Simulation summary

formula & space group & system & functional & calculated smallest direct gap [eV] \\
\hline
BiAlO4 & P3_121, no. 152 & - & DD-r²SCANH & 4.178 \\
β-TeO3 & - & uniaxial ε_[0001] = +3%, ε⊥ = 0 & hybrid DFT (HSE06) & 2.491 \\
MoCs2O2S2 & C2/c, no. 15 & (001) biaxial strain, ε = -2.4% & B1WC & 3.419 \\
1T-HfS2 & P-3m1, no. 164 & uniaxial strain ∥ [1-100]: +3% & QSGW & 3.152 \\